First-principles data

formula & symmetry & theory & result \\
\hline
SrV2SbO8 & #12 & r²SCAN+U & ε_2 at 0.5 eV excluding the intraband (Drude) term 0.13; ε_2 at 0.75 eV excluding the intraband (Drude) term 0.71; ε_2 at 1 eV excluding the intraband (Drude) term 6.9; ε_2 at 1.25 eV excluding the intraband (Drude) term 3.6; ε_2 at 1.5 eV excluding the intraband (Drude) term 0.47; ε_2 at 2 eV excluding the intraband (Drude) term 0.36 \\
SrRu4B4 & #86 & r2SCAN & ε_2 at 0.5 eV excluding the intraband (Drude) term 42; ε_2 at 0.75 eV excluding the intraband (Drude) term 27; ε_2 at 1 eV excluding the intraband (Drude) term 26; ε_2 at 1.25 eV excluding the intraband (Drude) term 25; ε_2 at 1.5 eV excluding the intraband (Drude) term 25; ε_2 at 2 eV excluding the intraband (Drude) term 20 \\
Pd2Au3In & Fddd & r2SCAN & ε_2 at 0.5 eV excluding the intraband (Drude) term 43; ε_2 at 0.75 eV excluding the intraband (Drude) term 27; ε_2 at 1 eV excluding the intraband (Drude) term 12; ε_2 at 1.25 eV excluding the intraband (Drude) term 7.4; ε_2 at 1.5 eV excluding the intraband (Drude) term 7.7; ε_2 at 2 eV excluding the intraband (Drude) term 9.7 \\
Cs2In3 & I4/mmm & r2SCAN & ε_2 at 0.5 eV excluding the intraband (Drude) term 3.5; ε_2 at 0.75 eV excluding the intraband (Drude) term 9.3; ε_2 at 1 eV excluding the intraband (Drude) term 9.7; ε_2 at 1.25 eV excluding the intraband (Drude) term 15; ε_2 at 1.5 eV excluding the intraband (Drude) term 28; ε_2 at 2 eV excluding the intraband (Drude) term 20 \\
MnPtAl & #194 & r2SCAN & ε_2 at 3 eV excluding the intraband (Drude) term 9.7; ε_2 at 5 eV excluding the intraband (Drude) term 6.8 \\
Ag2Te & P212121 & r2SCAN & ε_2 at 3 eV excluding the intraband (Drude) term 15; ε_2 at 5 eV excluding the intraband (Drude) term 9.2 \\
Ta6NbW2 & #12 & r2SCAN & ε_2 at 0.5 eV excluding the intraband (Drude) term 97; ε_2 at 0.75 eV excluding the intraband (Drude) term 61; ε_2 at 1 eV excluding the intraband (Drude) term 30; ε_2 at 1.25 eV excluding the intraband (Drude) term 17; ε_2 at 1.5 eV excluding the intraband (Drude) term 13; ε_2 at 2 eV excluding the intraband (Drude) term 16 \\
LiPa2Pt3 & #12 & r2SCAN & ε_2 at 3 eV excluding the intraband (Drude) term 15; ε_2 at 5 eV excluding the intraband (Drude) term 12 \\
La2Au6Zn & #164 & r2SCAN & ε_2 at 3 eV excluding the intraband (Drude) term 5.6; ε_2 at 5 eV excluding the intraband (Drude) term 7.8 \\
CaPd3Sn & #63 & r2SCAN & ε_2 at 0.5 eV excluding the intraband (Drude) term 85; ε_2 at 0.75 eV excluding the intraband (Drude) term 45; ε_2 at 1 eV excluding the intraband (Drude) term 32; ε_2 at 1.25 eV excluding the intraband (Drude) term 30; ε_2 at 1.5 eV excluding the intraband (Drude) term 20; ε_2 at 2 eV excluding the intraband (Drude) term 14 \\
AgTa2O6 & #123 & r2SCAN & ε_2 at 3 eV excluding the intraband (Drude) term 0.14; ε_2 at 5 eV excluding the intraband (Drude) term 4.8 \\
Nb5GaSi2 & #140 & r2SCAN & ε_2 at 0.5 eV excluding the intraband (Drude) term 70; ε_2 at 0.75 eV excluding the intraband (Drude) term 50; ε_2 at 1 eV excluding the intraband (Drude) term 44; ε_2 at 1.25 eV excluding the intraband (Drude) term 34; ε_2 at 1.5 eV excluding the intraband (Drude) term 26; ε_2 at 2 eV excluding the intraband (Drude) term 21 \\